Relaxed structures from a DFT study of La on Ga's site in Ga3AlP4 (P-43m)

They can include metastable forms and reference structures, such as a clean host or a free molecule. Learned potentials proposed many of the starting structures, and made any amorphous part.

A periodic cell (Al6Ga17LaP24), relaxed in r2SCAN with forces of up to 0.16 eV/Å left:
48
Lattice="-5.4595 -5.4595 5.4595 -5.4595 5.4595 5.4595 -5.4595 0 -10.9189" pbc="T T T"
P -9.582 -1.416 -6.788
P -7.011 1.11 -6.634
Ga -8.14 -2.768 -5.482
Al -5.457 -0.083 -5.399
Ga -8.243 2.689 -5.431
P -9.395 -4.315 -4.26
P -9.582 1.343 -4.062
P -4.084 1.343 -4.099
P -6.826 -1.417 -4.038
Ga -5.458 -2.72 -2.66
La -10.942 -2.597 -2.696
Ga -2.729 -0.019 -2.733
Ga -8.101 0.069 -2.718
Ga -10.919 2.724 -2.728
P -12.254 1.342 -1.392
P -6.754 1.42 -1.365
P -9.548 4.076 -1.364
P -4.09 -1.353 -1.341
P -9.279 -1.105 -1.086
Al -5.452 0.004 0.008
Ga -8.183 2.722 -0.003
Ga -8.111 -2.741 0.082
Al -10.894 0.076 0.079
P -12.255 -1.41 1.322
P -6.824 4.104 1.34
P -6.784 -1.348 1.419
P -9.552 1.431 1.428
P -4.08 1.355 1.354
Ga -10.889 -2.72 2.687
Ga -13.592 -0.074 2.726
Ga -2.789 -0.085 2.725
Ga -8.182 0.021 2.729
Ga -5.453 2.743 2.661
Ga -5.482 -2.729 2.768
P -9.584 -1.343 4.038
P -6.816 1.432 4.031
P -4.082 4.049 4.04
P -6.832 -4.121 4.093
P -12.29 1.352 4.103
Ga -8.257 -2.741 5.372
Al -5.472 0.074 5.379
Al -5.456 5.385 5.403
Al -10.922 0 5.451
Ga -8.189 2.722 5.457
P -7.08 -1.113 6.541
P -9.612 1.415 6.818
P -6.824 4.074 6.821
Ga -8.264 0.067 8.169

A periodic cell (Al6Ga17LaP24, charge +2), relaxed in r2SCAN:
48
Lattice="-5.4595 -5.4595 5.4595 -5.4595 5.4595 5.4595 -5.4595 0 -10.9189" pbc="T T T"
Ga -8.161 -0.041 -8.188
P -9.515 -1.424 -6.822
P -6.826 1.292 -6.814
Al -5.466 -0.043 -5.465
Ga -8.196 2.629 -5.472
Ga -8.182 -2.828 -5.446
Al -10.904 5.429 -5.448
P -9.565 -4.135 -4.095
P -6.808 -1.434 -4.091
P -9.573 1.293 -4.053
P -4.101 1.309 -4.077
P -12.266 4.064 -4.091
Ga -5.461 2.714 -2.78
Ga -5.456 -2.735 -2.669
La -10.942 -2.049 -2.695
Ga -2.724 -0.051 -2.73
Ga -8.063 0.022 -2.736
Ga -10.917 2.707 -2.729
P -12.256 1.287 -1.405
P -9.563 4.067 -1.374
P -4.083 -1.378 -1.347
P -6.776 1.388 -1.341
P -9.151 -1.087 -0.913
Al -5.443 -0.024 0.012
Ga -8.193 2.732 -0.025
Ga -8.069 -2.859 0.14
Al -10.949 0.063 0.141
P -12.32 -1.417 1.353
P -6.766 -1.355 1.437
P -4.085 1.329 1.372
P -9.524 1.414 1.406
P -6.828 4.075 1.352
Ga -13.682 -0.025 2.715
Ga -8.186 -0.006 2.728
Ga -5.448 2.725 2.677
Ga -5.461 -2.749 2.771
P -9.612 -1.36 4.012
P -6.814 -4.149 4.078
P -12.289 1.326 4.087
P -6.846 1.399 4.065
P -4.101 4.034 4.095
Ga -8.306 -2.851 5.312
Al -5.41 0.049 5.329
Al -10.93 -0.03 5.442
Ga -8.178 2.73 5.481
P -7.209 -1.093 6.377
P -9.604 1.392 6.794
Ga -8.312 0.033 8.183

A periodic cell (Al6Ga17LaP24, charge +2, atomic moments summing to 1.1 μB), relaxed in r2SCAN with forces of up to 0.18 eV/Å left:
48
Lattice="-5.4595 -5.4595 5.4595 -5.4595 5.4595 5.4595 -5.4595 0 -10.9189" pbc="T T T"
P -9.553 -1.427 -6.814
P -6.903 1.193 -6.75
P -9.543 4.045 -6.833
Ga -8.177 -2.802 -5.455
Ga -8.207 2.653 -5.455
Al -10.912 5.411 -5.464
Al -5.451 -0.074 -5.441
P -9.517 -4.193 -4.127
P -6.818 -1.428 -4.08
P -9.579 1.313 -4.06
P -4.098 1.317 -4.086
Ga -8.053 0.067 -2.76
Ga -5.456 -2.719 -2.673
Ga -2.728 -0.045 -2.734
Ga -10.919 2.721 -2.727
La -10.993 -2.25 -2.648
P -12.256 1.309 -1.395
P -9.546 4.053 -1.366
P -4.084 -1.371 -1.349
P -6.751 1.407 -1.347
P -9.133 -1.02 -0.943
Al -5.441 -0.015 0.002
Ga -8.176 2.723 -0.008
Ga -8.095 -2.858 0.091
Al -10.936 0.087 0.131
P -12.285 -1.412 1.338
P -6.795 -1.358 1.396
P -4.091 1.328 1.383
P -9.524 1.421 1.426
P -6.824 4.084 1.351
Ga -10.896 -2.735 2.686
Ga -13.646 -0.053 2.727
Ga -2.743 -0.086 2.716
Ga -8.184 -0.007 2.726
Ga -5.445 2.745 2.679
Ga -5.482 -2.747 2.762
P -6.84 1.415 4.032
P -6.817 -4.15 4.078
P -9.576 -1.358 4.053
P -12.274 1.325 4.076
Al -5.417 0.078 5.325
Ga -8.275 -2.858 5.357
Al -10.929 -0.022 5.453
Ga -8.191 2.72 5.458
P -7.218 -1.028 6.386
P -9.617 1.405 6.797
P -6.818 4.048 6.815
Ga -8.309 0.069 8.2

A periodic cell (Al6Ga17LaP24, charge -2), relaxed in r2SCAN:
48
Lattice="-5.4595 -5.4595 5.4595 -5.4595 5.4595 5.4595 -5.4595 0 -10.9189" pbc="T T T"
P -6.846 -1.367 -9.523
Ga -8.134 0.064 -8.103
P -6.673 1.49 -6.953
P -9.535 -1.379 -6.731
Ga -8.088 -2.899 -5.534
Al -5.538 0.039 -5.5
Ga -8.155 2.611 -5.541
P -9.378 -4.416 -4.283
P -6.861 -1.396 -4.083
P -9.573 1.31 -4.114
P -4.117 1.278 -4.073
La -10.237 -2.024 -3.317
Ga -10.891 2.701 -2.78
Ga -5.48 -2.68 -2.678
Ga -2.734 -0.038 -2.708
Ga -8.117 0.062 -2.592
P -6.846 -4.098 -1.354
P -12.208 1.292 -1.444
P -9.603 4.091 -1.361
P -4.113 -1.338 -1.32
P -6.776 1.437 -1.318
P -9.311 -1.186 -0.922
Al -5.48 -0.016 0.044
Ga -8.237 2.764 0.01
Al -10.929 0.041 0.129
Ga -8.121 -2.787 0.172
P -12.298 -1.449 1.341
P -6.842 4.12 1.336
P -4.096 1.317 1.378
P -9.582 1.443 1.425
P -6.776 -1.353 1.466
Ga -5.467 2.737 2.648
Ga -10.906 -2.736 2.669
Ga -8.234 -0.004 2.716
Ga -5.437 -2.686 2.807
Ga -13.6 -0.099 2.76
P -9.62 -1.354 4.023
P -6.885 1.452 4.017
P -6.835 -4.102 4.105
P -4.123 4.009 4.058
Ga -8.31 -2.752 5.392
Al -10.926 -0.002 5.446
Al -5.59 0.094 5.354
Al -5.498 5.364 5.398
Ga -8.217 2.751 5.497
P -7.141 -1.191 6.58
P -9.622 1.409 6.838
Ga -8.295 0.014 8.179

A periodic cell (Al6Ga17LaP24, charge -1, atomic moments summing to 0.3 μB), relaxed in r2SCAN with forces of up to 0.13 eV/Å left:
48
Lattice="-5.4595 -5.4595 5.4595 -5.4595 5.4595 5.4595 -5.4595 0 -10.9189" pbc="T T T"
P -6.846 -1.375 -9.529
Ga -8.142 0.045 -8.119
P -6.698 1.453 -6.93
P -9.544 -1.379 -6.742
Ga -8.094 -2.862 -5.529
Al -5.521 0.029 -5.491
Ga -8.155 2.636 -5.533
P -9.342 -4.448 -4.312
P -6.864 -1.385 -4.071
P -9.562 1.309 -4.102
P -4.104 1.303 -4.078
La -10.35 -2.167 -3.24
Ga -10.891 2.71 -2.774
Ga -5.477 -2.681 -2.676
Ga -2.731 -0.027 -2.714
Ga -8.115 0.069 -2.612
P -6.845 -4.094 -1.357
P -12.22 1.308 -1.438
P -9.591 4.083 -1.357
P -4.11 -1.338 -1.325
P -6.772 1.432 -1.322
P -9.315 -1.154 -0.958
Al -5.474 -0.01 0.041
Ga -8.227 2.751 0.014
Ga -8.12 -2.773 0.143
Al -10.938 0.053 0.12
P -12.281 -1.45 1.345
P -6.839 4.116 1.339
P -4.09 1.325 1.371
P -9.587 1.443 1.428
P -6.791 -1.349 1.458
Ga -5.464 2.734 2.645
Ga -10.898 -2.738 2.685
Ga -8.231 0.011 2.729
Ga -5.453 -2.689 2.799
Ga -13.587 -0.113 2.761
P -9.613 -1.354 4.038
P -6.872 1.453 4.02
P -4.12 4.013 4.049
P -6.833 -4.104 4.105
Ga -8.293 -2.754 5.39
Al -5.568 0.096 5.357
Al -5.495 5.355 5.394
Al -10.93 0.008 5.451
Ga -8.217 2.744 5.487
P -7.148 -1.15 6.571
P -9.625 1.42 6.84
Ga -8.3 0.034 8.187

A periodic cell (Al6Ga17LaP24, charge +1, atomic moments summing to 0.6 μB), relaxed in r2SCAN with forces of up to 0.20 eV/Å left:
48
Lattice="-5.4595 -5.4595 5.4595 -5.4595 5.4595 5.4595 -5.4595 0 -10.9189" pbc="T T T"
P -6.902 1.269 -6.802
Ga -8.136 -2.747 -5.575
Ga -8.218 2.705 -5.503
Al -5.528 -0.036 -5.449
P -9.316 -4.473 -4.473
P -6.88 -1.407 -4.062
P -4.121 1.339 -4.11
P -9.567 1.357 -4.116
Ga -2.749 -0.024 -2.751
Ga -8.099 0.139 -2.75
Ga -10.906 2.74 -2.78
La -10.337 -2.687 -2.68
Ga -5.478 -2.698 -2.676
P -12.254 1.348 -1.452
P -6.886 -4.089 -1.387
P -4.113 -1.349 -1.353
P -6.771 1.443 -1.352
P -9.589 4.085 -1.367
P -9.195 -0.917 -0.926
Al -5.468 0.004 -0.001
Ga -8.215 2.742 0.004
Ga -8.115 -2.749 0.125
Al -10.999 0.124 0.11
P -12.254 -1.437 1.336
P -4.094 1.344 1.333
P -6.841 4.091 1.346
P -6.783 -1.344 1.43
P -9.575 1.434 1.431
Ga -5.449 -2.756 2.75
Ga -10.859 -2.714 2.724
Ga -13.611 -0.119 2.714
Ga -8.202 0.019 2.743
Ga -2.763 -0.037 2.701
Ga -5.473 2.69 2.659
P -4.11 4.027 4.001
P -6.857 -4.108 4.057
P -4.114 -1.382 4.094
P -9.558 -1.34 4.089
P -6.836 1.39 4.065
Al -5.55 5.327 5.318
Ga -8.207 -2.742 5.43
Al -10.956 -0.004 5.445
Al -5.501 0.014 5.42
Ga -8.218 2.711 5.441
P -6.889 -1.322 6.743
P -9.593 1.367 6.797
P -6.856 4.062 6.8
Ga -8.23 -0.009 8.138

A periodic cell (Al6Ga17LaP24, charge +1, atomic moments summing to 0.6 μB), relaxed in r2SCAN:
48
Lattice="-5.4595 -5.4595 5.4595 -5.4595 5.4595 5.4595 -5.4595 0 -10.9189" pbc="T T T"
P -6.786 -1.331 -9.573
P -7.122 0.985 -6.436
Ga -8.201 -2.721 -5.417
Al -5.382 -0.089 -5.333
Ga -8.27 2.768 -5.35
P -9.561 -4.092 -4.095
P -6.827 -1.393 -4.021
P -9.59 1.394 -4.022
Ga -5.451 -2.711 -2.673
Ga -8.145 0.042 -2.696
Ga -2.714 0.028 -2.747
Ga -10.944 2.78 -2.689
La -11.524 -2.593 -2.644
P -6.833 -4.067 -1.361
P -4.074 -1.312 -1.367
P -12.285 1.403 -1.352
P -6.778 1.429 -1.373
P -9.535 4.122 -1.366
P -9.471 -1.253 -1.286
Ga -8.158 -2.677 0.006
Al -16.32 0.031 -0.023
Al -10.871 0.078 0.029
Al -5.425 0.054 -0.013
Ga -8.168 2.758 -0.017
P -12.272 -1.326 1.344
P -6.815 4.157 1.319
P -9.524 -4.049 1.362
P -6.802 -1.295 1.354
P -4.036 1.426 1.357
P -9.543 1.451 1.385
Ga -5.449 2.813 2.65
Ga -10.917 -2.688 2.686
Ga -5.509 -2.673 2.719
Ga -2.782 -0.081 2.695
Ga -13.652 0.042 2.718
Ga -8.165 0.069 2.69
P -9.582 -1.287 4.011
P -6.804 1.489 4.008
P -6.805 -4.077 4.076
P -4.124 -1.383 4.104
Ga -8.25 -2.7 5.314
Al -5.392 0.169 5.332
Al -10.917 0.053 5.432
Ga -8.165 2.789 5.435
P -7.128 -0.928 6.403
P -9.605 1.482 6.789
Ga -8.27 0.178 8.169
P -9.506 -1.354 9.497

A periodic cell (Al6Ga17LaP24), relaxed in r2SCAN with forces of up to 0.18 eV/Å left:
48
Lattice="-5.4595 -5.4595 5.4595 -5.4595 5.4595 5.4595 -5.4595 0 -10.9189" pbc="T T T"
P -7.048 1.035 -6.617
Ga -8.18 -2.797 -5.459
Al -5.459 -0.12 -5.4
Ga -8.272 2.647 -5.431
P -9.512 -4.22 -4.158
P -9.608 1.312 -4.054
P -4.097 1.328 -4.117
P -6.829 -1.45 -4.041
Ga -5.465 -2.744 -2.658
Ga -8.096 0.047 -2.734
Ga -2.744 -0.04 -2.749
Ga -10.942 2.705 -2.716
La -11.12 -2.485 -2.534
P -12.279 1.307 -1.386
P -6.756 1.405 -1.382
P -9.55 4.05 -1.371
P -4.096 -1.372 -1.349
P -9.246 -1.107 -1.076
Al -5.46 -0.014 -0.001
Ga -8.181 2.701 -0.015
Ga -8.106 -2.773 0.07
Al -10.882 0.068 0.083
P -12.283 -1.417 1.296
P -6.83 4.092 1.326
P -6.785 -1.376 1.409
P -4.089 1.336 1.354
P -9.546 1.419 1.429
Ga -10.909 -2.726 2.665
Ga -13.639 -0.066 2.703
Ga -2.805 -0.129 2.709
Ga -8.18 -0.005 2.718
Ga -5.46 2.741 2.657
Ga -5.497 -2.764 2.761
P -9.592 -1.369 4.017
P -6.816 1.417 4.013
P -4.087 4.049 4.048
P -6.847 -4.153 4.081
P -4.135 -1.454 4.114
P -12.297 1.32 4.089
Ga -8.279 -2.779 5.349
Al -10.925 -0.025 5.43
Al -5.469 0.052 5.351
Ga -8.191 2.7 5.441
Al -5.459 5.4 5.432
P -7.1 -1.129 6.475
P -9.621 1.394 6.8
P -6.831 4.046 6.81
Ga -8.272 0.041 8.134

A periodic cell (Al6Ga17LaP24), relaxed in r2SCAN with forces of up to 0.19 eV/Å left:
48
Lattice="-5.4595 -5.4595 5.4595 -5.4595 5.4595 5.4595 -5.4595 0 -10.9189" pbc="T T T"
P -9.581 -1.41 -6.778
P -6.952 1.176 -6.694
Ga -8.118 -2.756 -5.498
Ga -8.23 2.704 -5.451
Al -5.463 -0.071 -5.405
P -9.354 -4.333 -4.302
P -4.078 1.343 -4.105
P -9.563 1.354 -4.086
P -6.83 -1.4 -4.043
La -10.845 -2.579 -2.789
Ga -10.9 2.737 -2.753
Ga -5.448 -2.703 -2.671
Ga -2.72 -0.011 -2.737
Ga -8.104 0.085 -2.726
P -6.826 -4.088 -1.37
P -12.233 1.36 -1.419
P -6.746 1.435 -1.375
P -9.55 4.09 -1.371
P -4.078 -1.344 -1.341
P -9.291 -1.096 -1.106
Al -5.453 0.01 -0.002
Ga -8.185 2.73 -0.014
Ga -8.124 -2.729 0.067
Al -10.902 0.079 0.066
P -12.25 -1.408 1.325
P -6.824 4.115 1.324
P -6.797 -1.337 1.407
P -4.078 1.347 1.353
P -9.557 1.437 1.414
Ga -5.451 2.748 2.643
Ga -10.873 -2.71 2.683
Ga -13.584 -0.075 2.725
Ga -2.786 -0.079 2.743
Ga -8.183 0.038 2.725
Ga -5.487 -2.708 2.761
P -9.571 -1.333 4.043
P -6.81 1.446 4.023
P -4.097 4.052 4.035
P -6.829 -4.098 4.094
Ga -8.256 -2.73 5.389
Al -10.918 0.019 5.444
Al -5.472 0.082 5.383
Al -5.462 5.393 5.395
Ga -8.182 2.73 5.46
P -7.071 -1.104 6.562
P -9.61 1.426 6.824
P -6.826 4.093 6.823
Ga -8.268 0.071 8.181

A periodic cell (Al6Ga17LaP24, charge -1, atomic moments summing to 0.3 μB), relaxed in r2SCAN:
48
Lattice="-5.4595 -5.4595 5.4595 -5.4595 5.4595 5.4595 -5.4595 0 -10.9189" pbc="T T T"
P -7.047 0.969 -6.613
Ga -8.184 -2.832 -5.446
Al -5.407 -0.132 -5.428
Ga -8.254 2.605 -5.441
P -9.617 -4.082 -4.076
P -6.771 -1.481 -4.078
P -9.583 1.297 -4.066
P -12.226 4.05 -4.139
Ga -8.048 0.02 -2.775
Ga -2.704 -0.05 -2.786
Ga -10.913 2.686 -2.728
La -11.308 -2.352 -2.336
P -4.054 -1.371 -1.375
P -12.248 1.292 -1.396
P -6.724 1.398 -1.417
P -9.508 4.058 -1.418
P -9.194 -1.146 -1.136
Ga -8.14 2.71 -0.06
Ga -8.06 -2.774 0.032
Al -16.312 -0.02 -0.027
Al -5.419 -0.018 -0.031
Al -10.804 0.071 0.055
P -12.258 -1.407 1.25
P -9.522 -4.126 1.31
P -4.048 1.343 1.318
P -6.788 4.093 1.295
P -6.732 -1.381 1.386
P -9.487 1.419 1.399
Ga -10.891 -2.719 2.627
Ga -13.655 0.004 2.632
Ga -5.419 2.748 2.637
Ga -5.448 -2.772 2.735
Ga -2.771 -0.138 2.654
Ga -8.124 -0.019 2.688
Ga -10.884 2.7 2.78
P -6.796 -4.174 4.043
P -9.562 -1.368 3.973
P -6.771 1.412 3.992
P -4.081 -1.47 4.075
P -12.264 1.302 4.058
Ga -8.232 -2.782 5.288
Al -5.416 0.035 5.308
Al -10.883 -0.035 5.394
Ga -8.132 2.719 5.409
P -7.016 -1.186 6.416
P -9.569 1.389 6.755
Ga -8.216 0.025 8.057
P -9.492 -1.411 9.487

A periodic cell (Al6Ga17LaP24, charge -2), relaxed in r2SCAN:
48
Lattice="-5.4595 -5.4595 5.4595 -5.4595 5.4595 5.4595 -5.4595 0 -10.9189" pbc="T T T"
P -9.516 -1.479 -6.841
P -6.988 1 -6.661
Ga -8.199 -2.871 -5.414
Al -5.391 -0.125 -5.435
Ga -8.264 2.531 -5.428
P -6.765 -1.48 -4.094
P -9.604 1.265 -4.051
P -12.205 4.06 -4.138
P -9.678 -3.999 -3.996
Ga -2.697 -0.066 -2.79
Ga -8.048 -0.007 -2.759
Ga -10.922 2.672 -2.715
La -11.541 -2.091 -2.199
P -14.944 -1.422 -1.417
P -4.053 -1.371 -1.374
P -12.245 1.281 -1.378
P -6.723 1.386 -1.416
P -9.503 4.061 -1.433
P -9.197 -1.212 -1.157
Ga -8.13 2.721 -0.074
Ga -8.033 -2.778 0.029
Al -16.272 0.012 0.005
Al -5.424 -0.032 -0.025
Al -10.764 0.061 0.062
P -12.271 -1.416 1.225
P -9.51 -4.128 1.313
P -4.041 1.333 1.311
P -6.777 4.092 1.288
P -6.729 -1.383 1.405
P -9.462 1.417 1.398
Ga -10.909 -2.713 2.611
Ga -13.669 0.031 2.606
Ga -5.407 2.751 2.638
Ga -5.441 -2.769 2.749
Ga -2.753 -0.132 2.657
Ga -8.114 -0.034 2.707
Ga -10.88 2.703 2.769
P -6.771 -4.209 4.034
P -9.579 -1.379 3.96
P -12.251 1.288 4.041
P -6.763 1.416 3.994
Ga -8.228 -2.812 5.247
Al -5.421 0.014 5.292
Al -10.874 -0.044 5.382
Ga -8.111 2.735 5.408
P -7.038 -1.21 6.348
P -9.569 1.404 6.74
Ga -8.23 0.031 8.017

A periodic cell (Al6Ga17LaP24), relaxed in r2SCAN with forces of up to 0.13 eV/Å left:
48
Lattice="-5.4595 -5.4595 5.4595 -5.4595 5.4595 5.4595 -5.4595 0 -10.9189" pbc="T T T"
P -7.037 0.976 -6.621
Ga -8.184 -2.815 -5.445
Al -5.413 -0.135 -5.424
Ga -8.246 2.622 -5.441
P -9.577 -4.123 -4.093
P -6.78 -1.467 -4.07
P -9.576 1.306 -4.068
Ga -8.054 0.024 -2.767
Ga -2.702 -0.047 -2.784
Ga -10.914 2.7 -2.732
La -11.264 -2.391 -2.407
P -4.051 -1.378 -1.379
P -12.252 1.303 -1.401
P -6.719 1.396 -1.42
P -9.51 4.051 -1.408
P -9.209 -1.135 -1.132
Ga -8.135 2.703 -0.056
Ga -8.067 -2.779 0.03
Al -16.319 -0.027 -0.026
Al -5.413 -0.013 -0.033
Al -10.82 0.069 0.056
P -9.517 -4.132 1.311
P -12.252 -1.411 1.263
P -4.042 1.341 1.323
P -6.783 4.089 1.288
P -6.742 -1.384 1.37
P -9.496 1.421 1.397
Ga -10.877 -2.726 2.633
Ga -5.419 2.743 2.634
Ga -5.458 -2.768 2.728
Ga -2.771 -0.147 2.67
Ga -13.646 -0.027 2.65
Ga -8.126 -0.007 2.681
Ga -10.887 2.705 2.777
P -6.801 -4.165 4.044
P -9.546 -1.373 3.975
P -6.762 1.408 3.989
P -4.094 -1.469 4.08
P -12.262 1.306 4.055
Ga -8.231 -2.784 5.304
Al -5.418 0.035 5.325
Al -10.88 -0.029 5.389
Ga -8.136 2.703 5.407
P -7.045 -1.151 6.43
P -9.578 1.396 6.758
P -6.779 4.048 6.779
Ga -8.234 0.047 8.076
P -9.498 -1.407 9.483

A periodic cell (Al6Ga17LaP24, charge +2, atomic moments summing to 1.1 μB), relaxed in r2SCAN with forces of up to 0.22 eV/Å left:
48
Lattice="-5.4595 -5.4595 5.4595 -5.4595 5.4595 5.4595 -5.4595 0 -10.9189" pbc="T T T"
Ga -8.163 -0.01 -8.169
P -6.773 1.362 -6.871
P -9.553 -1.393 -6.787
Ga -8.083 -2.772 -5.553
Al -5.483 -0.006 -5.469
Ga -8.159 2.674 -5.501
P -9.255 -4.494 -4.402
P -6.852 -1.392 -4.075
P -9.542 1.328 -4.098
P -4.095 1.314 -4.074
La -10.495 -2.399 -3.106
Ga -10.881 2.73 -2.774
Ga -5.47 -2.712 -2.687
Ga -2.739 -0.039 -2.713
Ga -8.098 0.083 -2.697
Ga -5.421 2.698 -2.738
P -6.837 -4.103 -1.361
P -12.22 1.317 -1.439
P -4.111 -1.364 -1.34
P -6.777 1.408 -1.324
P -9.571 4.058 -1.348
P -9.273 -1.101 -1.001
Al -5.468 -0.02 0.024
Ga -8.208 2.72 0.014
Ga -8.12 -2.805 0.118
Al -10.962 0.057 0.106
P -12.257 -1.446 1.362
P -6.806 -1.354 1.433
P -4.096 1.326 1.374
P -9.566 1.409 1.42
P -6.847 4.09 1.36
Ga -8.214 0.003 2.738
Ga -5.473 2.713 2.657
Ga -5.476 -2.727 2.774
Ga -13.579 -0.128 2.796
P -6.833 -4.117 4.097
P -9.597 -1.353 4.068
P -6.868 1.418 4.05
P -4.1 4.012 4.05
Ga -8.279 -2.803 5.39
Al -5.468 0.096 5.358
Al -5.523 5.332 5.38
Al -10.944 -0.014 5.468
Ga -8.221 2.723 5.475
P -7.152 -1.09 6.527
P -9.625 1.401 6.821
P -6.844 4.055 6.83
Ga -8.301 0.051 8.217

A periodic cell (Al6Ga17LaP24, charge -2), relaxed in r2SCAN:
48
Lattice="-5.4595 -5.4595 5.4595 -5.4595 5.4595 5.4595 -5.4595 0 -10.9189" pbc="T T T"
P -7.122 1.009 -6.539
Ga -8.18 -2.77 -5.481
Al -5.462 -0.113 -5.405
Ga -8.299 2.684 -5.416
P -9.578 -4.109 -4.177
P -4.106 1.359 -4.136
P -12.255 4.078 -4.103
P -6.803 -1.47 -4.035
P -9.614 1.341 -4.038
Ga -8.096 0.049 -2.765
Ga -2.734 -0.009 -2.77
Ga -10.939 2.709 -2.699
Ga -5.444 -2.745 -2.637
La -11.03 -2.555 -2.295
P -12.273 1.319 -1.379
P -6.752 1.423 -1.4
P -9.549 4.088 -1.384
P -4.082 -1.336 -1.344
P -9.182 -1.021 -1.013
Ga -8.095 -2.773 0.039
Al -5.449 0.015 -0.006
Ga -8.18 2.72 -0.04
Al -10.878 0.117 0.08
P -12.278 -1.381 1.29
P -4.078 1.371 1.334
P -6.818 4.111 1.321
P -6.752 -1.376 1.399
P -9.53 1.45 1.428
Ga -13.688 0.02 2.649
Ga -10.901 -2.697 2.659
Ga -2.796 -0.091 2.676
Ga -8.151 0.007 2.697
Ga -5.452 2.757 2.659
Ga -5.455 -2.744 2.753
P -9.565 -1.342 4.016
P -6.802 1.416 4.034
P -4.087 4.072 4.048
P -6.829 -4.13 4.059
P -4.119 -1.408 4.097
P -12.29 1.311 4.086
Ga -8.232 -2.736 5.345
Al -10.897 -0.008 5.433
Al -5.461 0.036 5.379
Ga -8.165 2.745 5.439
Al -5.452 5.43 5.416
P -6.937 -1.269 6.582
P -9.565 1.387 6.801
Ga -8.193 -0.018 8.107

A periodic cell (Al6Ga17LaP24, charge -1, atomic moments summing to 0.3 μB), relaxed in r2SCAN with forces of up to 0.12 eV/Å left:
48
Lattice="-5.4595 -5.4595 5.4595 -5.4595 5.4595 5.4595 -5.4595 0 -10.9189" pbc="T T T"
P -9.531 -1.479 -6.843
P -7.021 0.972 -6.631
Ga -8.196 -2.846 -5.425
Al -5.396 -0.134 -5.43
Ga -8.257 2.573 -5.429
P -6.769 -1.477 -4.085
P -9.59 1.283 -4.057
P -12.218 4.051 -4.141
P -9.649 -4.042 -4.031
Ga -2.7 -0.057 -2.785
Ga -8.047 0.007 -2.767
Ga -10.917 2.683 -2.722
La -11.427 -2.24 -2.28
P -14.942 -1.414 -1.426
P -4.054 -1.374 -1.376
P -12.25 1.285 -1.391
P -6.722 1.392 -1.419
P -9.502 4.056 -1.424
P -9.202 -1.176 -1.152
Ga -8.131 2.712 -0.065
Ga -8.054 -2.779 0.028
Al -16.294 -0.002 -0.009
Al -5.419 -0.021 -0.029
Al -10.788 0.063 0.061
P -12.266 -1.41 1.246
P -9.513 -4.13 1.313
P -4.041 1.338 1.317
P -6.78 4.092 1.289
P -6.735 -1.384 1.385
P -9.477 1.418 1.397
Ga -10.894 -2.718 2.621
Ga -13.665 0.017 2.625
Ga -5.41 2.751 2.636
Ga -5.448 -2.77 2.735
Ga -2.762 -0.143 2.659
Ga -8.117 -0.02 2.691
Ga -10.883 2.701 2.774
P -6.787 -4.184 4.039
P -9.56 -1.374 3.965
P -6.761 1.415 3.99
P -12.257 1.298 4.051
Ga -8.229 -2.796 5.277
Al -5.412 0.027 5.302
Al -10.877 -0.039 5.384
Ga -8.122 2.721 5.405
P -7.032 -1.179 6.384
P -9.572 1.399 6.745
Ga -8.228 0.038 8.041

A periodic cell (Al6Ga17LaP24, charge -1, atomic moments summing to 0.3 μB), relaxed in r2SCAN:
48
Lattice="-5.4595 -5.4595 5.4595 -5.4595 5.4595 5.4595 -5.4595 0 -10.9189" pbc="T T T"
P -7.07 1.044 -6.604
Ga -8.159 -2.777 -5.489
Al -5.462 -0.105 -5.419
Ga -8.269 2.673 -5.441
P -9.518 -4.171 -4.203
P -9.593 1.335 -4.061
P -6.804 -1.451 -4.045
Ga -2.725 -0.018 -2.774
Ga -8.084 0.059 -2.763
Ga -10.923 2.713 -2.727
La -10.975 -2.538 -2.413
P -4.076 -1.35 -1.358
P -12.255 1.322 -1.401
P -6.739 1.425 -1.406
P -9.545 4.08 -1.391
P -9.178 -1.028 -1.026
Ga -8.075 -2.768 0.048
Al -5.442 0.007 -0.018
Ga -8.17 2.721 -0.041
Al -10.876 0.101 0.07
P -9.546 -4.11 1.316
P -12.261 -1.399 1.289
P -4.072 1.357 1.331
P -6.809 4.104 1.312
P -6.751 -1.371 1.4
P -9.529 1.439 1.416
Ga -10.879 -2.706 2.66
Ga -5.456 -2.747 2.748
Ga -2.789 -0.098 2.683
Ga -13.653 -0.022 2.658
Ga -8.152 0.012 2.702
Ga -5.444 2.745 2.651
Ga -10.896 2.721 2.798
P -9.556 -1.35 4.013
P -6.79 1.414 4.026
P -4.082 4.06 4.038
P -6.827 -4.132 4.057
P -4.111 -1.425 4.096
P -12.278 1.321 4.072
Ga -8.231 -2.75 5.348
Al -10.896 -0.01 5.421
Al -5.457 0.032 5.372
Ga -8.167 2.723 5.432
Al -5.451 5.418 5.408
P -6.98 -1.229 6.563
P -9.575 1.39 6.794
P -6.805 4.07 6.802
Ga -8.215 0.008 8.114
